Within r²SCAN+rVV10, TlAuUS3 [Cmcm] is found to have a hole effective mass along [001] of 5.7 m₀, a hole effective mass along [010] of 6.0 m₀ and a hole effective mass along [100] of 6.3 m₀.

Within r²SCAN+rVV10, UCs3S4 [P2/c, no. 13] is found to have an effective mass of holes in the [101] direction of 34 m₀ and a hole effective mass along [010] of 47 m₀.